r²SCAN gives Ag migration by the interstitial mechanism in ZrB2 [P6/mmm] a magnetic moment of the silver atom in the minimum-energy configuration of 0 μB, a relaxation volume Ω_rel of the lowest-energy state of 28.7 Å^3, a minimum Ag-B distance in the ground state of 2.09 angstrom and a minimum Ag-Zr distance in the ground state of 2.67 angstrom. r²SCAN gives interstitial Ag in Ta2AlC [P63/mmc] a μ(Ag) of 0 μB, a relaxation volume ΔV_rel of 14.9 Å^3, a d_min(Ag-Al) of 2.30 angstrom and a d_min(Ag-Ta) of 2.85 angstrom. r²SCAN predicts that Ag migration by the interstitial mechanism in NbB2 [P6/mmm] has a magnetic moment of the silver atom in the minimum-energy configuration of 0 μB, a relaxation volume Ω_rel of the lowest-energy state of 25.2 Å^3, a minimum Ag-B distance in the ground state of 2.04 angstrom and a minimum Ag-Nb distance in the ground state of 2.62 angstrom.